Simulation summary

1. TiCo in Pm3̄m, iron atom occupying a cobalt lattice site (Fe_{Co}), 1 of 16 replaced: PBEsol DOS near EF (about ±0.4 eV) 1.073 states/eV per atom, spin polarization near the Fermi level 14.75 %, net spin magnetic moment per cell 11.38 Bohr magnetons, max. atomic spin moment ms 0.924 Bohr magnetons
2. Al₈C₃N₄ in R3̄m, chlorine atom occupying a carbon lattice site (Cl_{C}) (4-fold site), 1 of 12 replaced: LDA DOS near EF (about ±0.4 eV) 0.099 states/eV per atom
3. LaPdSi in Fdd2: PBEsol DOS near EF (about ±0.4 eV) 0.676 states/eV per atom
4. NiBi2O6 in P42/mnm: LDA DOS near EF (about ±0.4 eV) 0.433 states/eV per atom, spin polarization near the Fermi level 11.78 %
5. V3S4 in P63/m, Br substituting for S (4-fold site), 12.5% Br: AM05 DOS near EF (about ±0.4 eV) 0.524 states/eV per atom
6. CdPtSi in Pnma: r²SCAN+rVV10 DOS near EF (about ±0.4 eV) 0.291 states/eV per atom
7. Zr3Ga3Al in C2/m: PBEsol DOS near EF (about ±0.4 eV) 0.505 states/eV per atom, G_VRH 74.75 GPa, aggregate Young's modulus Y (VRH) 186.2 GPa, Poisson's ratio νH in the Hill approximation 0.245, longitudinal wave speed cL in a polycrystal 5.770 km/s, polycrystalline transverse sound velocity 3.351 km/s
8. Y6As2PS3 in P-1, neutral Y vacancy (next to 3 As and 3 S), 36-atom cell: LDA DOS near EF (about ±0.4 eV) 0.268 states/eV per atom
9. Ca₂Pt₃Sn in R3̄m, aluminum atom occupying a platinum lattice site (Al_{Pt}), 1 of 12 replaced: PBEsol DOS near EF (about ±0.4 eV) 0.457 states/eV per atom
10. Zr₂Zn₃Ga₃ in Pmmm, neutral gallium monovacancy (V_{Ga}) (next to 2 Ga, 6 Zn and 4 Zr), 32-atom simulation cell: HSE06 DOS near EF (about ±0.4 eV) 0.269 states/eV per atom
11. Pt6AgIn in P4/mmm: HSE06 DOS near EF (about ±0.4 eV) 0.656 states/eV per atom
12. Hf₃Ta₂NbC₆ in P3m1, zirconium atom occupying a hafnium lattice site (Zr_{Hf}) (site 2 of 3), 1 of 9 replaced: OFR2 DOS near EF (about ±0.4 eV) 0.255 states/eV per atom
13. cobalt distannide in I4/mcm: SG4 DOS near EF (about ±0.4 eV) 0.532 states/eV per atom
14. Au₃O₄ in P2₁/c, palladium atom occupying a gold lattice site (Pd_{Au}) (site 2 of 2), 1 of 12 replaced: PBEsol DOS near EF (about ±0.4 eV) 0.351 states/eV per atom
15. Nb5Si3 in Fmmm, Ge substituting for Si (9-fold site), 1 in 12: r2SCAN DOS near EF (about ±0.4 eV) 0.393 states/eV per atom
16. EuMgAl₃ in F222: r2SCAN DOS near EF (about ±0.4 eV) 1.158 states/eV per atom, spin polarization near the Fermi level 78.32 %, G_VRH 41.68 GPa, aggregate Young's modulus Y (VRH) 99.46 GPa, max. atomic spin moment ms 6.919 Bohr magnetons, Poisson's ratio νH in the Hill approximation 0.193
17. V₃GaC₂ in P6₃/mmc: PBEsol DOS near EF (about ±0.4 eV) 0.531 states/eV per atom
18. Fe3Al in Fm-3m, Hf substituting for Al, 1 in 8: PBEsol DOS near EF (about ±0.4 eV) 1.011 states/eV per atom, spin polarization near the Fermi level -19.15 %, net spin magnetic moment per cell 45.29 Bohr magnetons, max. atomic spin moment ms 2.353 Bohr magnetons
19. Mg5In6Al in Immm: r2SCAN DOS near EF (about ±0.4 eV) 0.377 states/eV per atom
20. CrCo₇ in Fm3̄m, molybdenum atom occupying a chromium lattice site (Mo_{Cr}), 1 of 4 replaced: r2SCAN DOS near EF (about ±0.4 eV) 0.864 states/eV per atom, spin polarization near the Fermi level -12.30 %, net spin magnetic moment per cell 54.9 Bohr magnetons, max. atomic spin moment ms 2.472 Bohr magnetons
21. Ti₄C₃As in P6₃/mmc, boron atom occupying a carbon lattice site (B_{C}) (site 1 of 2), 16.7% B doping: HLE17 DOS near EF (about ±0.4 eV) 0.404 states/eV per atom
22. La₃Pd₂Ag in R3̄c, neutral silver on the palladium site (Ag_{Pd}), 24-atom simulation cell: PBEsol DOS near EF (about ±0.4 eV) 0.916 states/eV per atom
23. CuGaSn2O6 in R3, neutral Cu-on-Ga antisite, 40-atom cell: PBEsol (remark: doubtful: a missing or small moment may come from starting with too little spin, or none) DOS near EF (about ±0.4 eV) 0.661 states/eV per atom
24. Ca₂VIr₃ in P6₃/mmc, molybdenum atom occupying a vanadium lattice site (Mo_{V}), 1 of 6 replaced: HISS DOS near EF (about ±0.4 eV) 0.443 states/eV per atom